We ran r²SCAN+rVV10 on Cmcm ZrSi2(010) on Pmc21 AlGaN2(010) [wurtzite (10-10)], fit 2 (remark: this method failed a lab check: work of separation) and found that its work of separation W_sep is 2.62 J/m².
When orthorhombic Al2ZnRe6 (space group Fmmm, No. 69) is calculated with a learned potential, on a structure that the potential relaxed and DFT didn't, the mean atomic volume of the structure optimised with a machine-learned potential and not with DFT is 14.19 Å³ per atom, the formation energy from a machine-learning potential on its own relaxed structure without DFT relaxation is -0.131 eV atom⁻¹ and the MLP-predicted formation energy with respect to competing phases for a structure relaxed by the MLP only, without DFT is 46 meV atom⁻¹.
We ran r²SCAN with HSE06 band edges on the Sc3Au/ZrO2 interface (remark: a learned potential made the glass; doubtful) and found that its E_F − E_v at the interface is 4.26 eV.
When the CdSe/Cd0.125Mg0.875Se0.6875Te0.3125 heterojunction, (001) orientation, at the in-plane lattice constant of GaSb is calculated with HSE06 + spin-orbit coupling, the E_c(second layer) - E_c(first layer) is 1.16 eV, the E_v(first layer) - E_v(second layer) is 0.0760 eV, the calculated band gap of the first layer is 1.39 eV and the calculated band gap of the second layer is 2.62 eV.
When LaMg3(111) grown on Mo2C(010) is calculated with r²SCAN+rVV10, the work of separation W_sep is 3.64 J/m² and the shortest nearest-neighbor distance across the interface is 2.21 Å.
We ran r²SCAN+rVV10 on Ba2TiO4(001) grown on SiB3(110) and found that its work of separation W_sep is 1.84 J/m², its shortest nearest-neighbor distance across the interface is 1.48 Å and its dipole potential step across the interface is -3.33 eV.
We ran HSE06 + spin-orbit coupling on the GaSb0.4375As0.5625/Al0.4375In0.5625P heterojunction, (001) orientation, at the in-plane lattice constant of InP and found that its E_c(second layer) - E_c(first layer) is 0.264 eV, its E_v(first layer) - E_v(second layer) is 0.884 eV, its calculated band gap of the first layer is 0.690 eV and its calculated band gap of the second layer is 1.84 eV.
We ran r²SCAN+rVV10 with HSE06 band edges on the BiOI(001)/AlInAs2(100) [zincblende (110)] heterointerface and found that its E_v(film) - E_v(substrate) is -1.92 eV and its E_c(film) - E_c(substrate) is -1.30 eV.
We ran r²SCAN+rVV10 on hexagonal GaN(11-20) grown on MgGeN2(010) and found that its work of separation W_sep is 4.10 J/m², its shortest nearest-neighbor distance across the interface is 1.89 Å and its dipole potential step across the interface is 0.724 eV.
We ran r²SCAN+rVV10 with HSE06 band edges on Fm-3m CaTe(100) on Cmce LaOS(201) and found that its E_v(film) - E_v(substrate) is 0.718 eV and its E_c(film) - E_c(substrate) is 0.229 eV.
When the KBr(110)/PbTe(110) heterointerface, coincidence cell 3 is calculated with r²SCAN+rVV10 with HSE06 band edges, the E_v(film) - E_v(substrate) is -2.72 eV and the E_c(film) - E_c(substrate) is 2.41 eV.
We ran r²SCAN+rVV10 with HSE06 band edges on the Gd2Ti2O7(110)/SiO2(100) [I-42d] heterointerface (remark: 4f levels left out) and found that its E_v(film) - E_v(substrate) is 0.858 eV and its E_c(film) - E_c(substrate) is -2.48 eV.
When a (001)-oriented monoclinic ordered In0.8Ga0.2N surface (space group P21, No. 4) is calculated with DFT-r2SCAN, the IP is 5.55 eV.
We ran r²SCAN+rVV10 on Fm-3m Cu(111) on P63/mmc Os(10-10), fit 2 and found that its work of separation W_sep is 4.19 J/m², its shortest nearest-neighbor distance across the interface is 2.42 Å and its CPD is -0.467 eV.
We ran r²SCAN+rVV10 on monoclinic RuC3O3Br2 (space group C2/m, No. 12) and found that its shear modulus is 6 GPa and its E-modulus is 15 GPa.
We ran r²SCAN+rVV10 on Pd(001) on MgGa2O4(001) (spinel structure) and found that its interfacial separation is 2.22 Å.